Calculated properties

Crystal & System & Theory & Remark & Wave number (harmonic) [cm^-1] \\
\hline
Q³ α-cristobalite SiO2(101) surface (4.9 SiOH nm⁻²) & band of the O-H stretch of weakly hydrogen-bonded OH bonded to Ru and Si (one mode per cell) at the reacting site after the step Ru(chd)(CO)3 → Ru(chd)(CO)2* + CO (chd = 1,3-cyclohexadiene), cell area 1.6 nm² & rev-vdW-DF2 & such values missed their lab check in r2SCAN+rVV10; the product may have lower forms & 3510 \\